Simulation summary

When CuFeSr₂P₂ [P6̄m2] is calculated with LAK (remark: not the ground state; doubtful: it includes the strain energy of another functional's geometry), the ΔHf is -0.71 eV per atom.
When ZnCuBaGe₂ [I4̄m2] is calculated with GGA-PBEsol, the lowest zone-centre optic mode frequency (negative when imaginary) is 43.80 cm^-1.
We ran GGA-PBEsol on Ni₂Co₃Y [P6/mmm] (parallel (FM) spin order) and found that its theoretical band gap Eg is 0.00 eV.
When InSiP [R3m] is calculated with SCAN (remark: doubtful), the electron effective mass m* is 0.31 m_e.
When Al₇Ti [Fm3̄m] ((001) in-plane biaxial strain of -1%) is calculated with HSE, the mean density of states in a window of roughly ±0.2 eV centred on EF is 0.540 states/eV per atom, the strain-induced change in total energy is 0.535 meV per atom and the direction-averaged in-plane stress σip (positive for tension) is -1.023 GPa.
We ran PET-OMat-S (machine-learned potential) on NiPtCo₂Si₄ [Amm2] and found that its bulk modulus B0 is 189 GPa.
When NiVHf₂Si₄ [Pmm2] (constrained to the Hf₂TiNiSi₄ lattice) is calculated with GGA-PBEsol, the theoretical band gap Eg is 0.00 eV.
We ran EAM (force field) on MoNi2 [P6/mmm] and found that its lowest zone-centre optic mode frequency (negative when imaginary) is -28.16 cm^-1.